r2SCAN+rVV10 gives N adsorbed on clean NiAl(110), coverage 8.7 nm⁻² (surface unit cell of 0.92 nm²) (remark: a rebuilt layer, which a real surface needn't reach; from a provisional projection; r2SCAN+rVV10's magnetism here may be an artefact; this coverage is unstable against its neighbours, or a lower structure was missed) an ICOHP_avg,before of retained Ni–Al back bonds for surface Ni that ends up bonded to 1 added N of -1.40 eV and an average Ni-Al back-bond ICOHP after surface modification (unbroken bonds, surface Ni with 1 added N) of -1.27 eV.
r2SCAN+rVV10 predicts that rearranged OH-terminated amorphous Al2O3 after adsorption of 7.2 HCl/nm² (surface unit cell of 1.11 nm²) (remark: a rebuilt layer, which a real surface needn't reach; from a provisional projection; one patch of a glass that a learned potential made) has an ICOHP_avg,before of retained O–Al back bonds for surface O that ends up bonded to 1 added H of -5.92 eV and an average O-Al back-bond ICOHP after surface modification (unbroken bonds, surface O with 1 added H) of -5.53 eV.
r2SCAN+rVV10 predicts that H adsorbed on clean RuAl(110), coverage 8.0 nm⁻² (surface unit cell of 1.00 nm²) (remark: from a provisional projection; r2SCAN+rVV10's magnetism here may be an artefact) has an ICOHP_avg,before of retained Ru–Al back bonds for surface Ru that ends up bonded to 2 added H of -1.94 eV and an average Ru-Al back-bond ICOHP after surface modification (unbroken bonds, surface Ru with 2 added H) of -1.77 eV.
r2SCAN+rVV10 predicts that AlN(10-10), with one OH on each top Al and one H on each top N, after adsorbing 8.6 HF per nm² (surface unit cell of 0.93 nm²) (remark: a rebuilt layer, which a real surface needn't reach; from a provisional projection; the starting surface has a lower form) has an ICOHP_avg,before of retained N–Al back bonds for surface N that ends up bonded to 1 added H of -5.67 eV and an average N-Al back-bond ICOHP after surface modification (unbroken bonds, surface N with 1 added H) of -5.42 eV.
r2SCAN+rVV10 predicts that F/Al(111) with 14.5 F atoms nm⁻² adsorbed on the originally clean surface (surface unit cell of 0.83 nm²) (remark: a rebuilt layer, which a real surface needn't reach; from a provisional projection) has a mean ICOHP of the intact Al–Al back bonds before modification, for surface Al bonded to 1 F of the added atoms of -1.91 eV and a mean ICOHP of the intact Al–Al back bonds after modification, for surface Al bonded to 1 added F of -2.16 eV.